Computed values

Compound	Symmetry	Method	Result
Ca<sub>2</sub>Mg<sub>5</sub>Ag<sub>5</sub> intermetallic	Pmmm	r²SCAN	Im ε<sub>inter</sub> at ħω = 3 eV 3.5; Im ε<sub>inter</sub> at ħω = 5 eV 3.4
tantalum nickel phosphide (TaNiP<sub>8</sub>)	P-31c	r²SCAN	Im ε<sub>inter</sub> at ħω = 0.5 eV 67; Im ε<sub>inter</sub> at ħω = 0.75 eV 43; Im ε<sub>inter</sub> at ħω = 1 eV 41; Im ε<sub>inter</sub> at ħω = 1.25 eV 35; Im ε<sub>inter</sub> at ħω = 1.5 eV 26; Im ε<sub>inter</sub> at ħω = 2 eV 19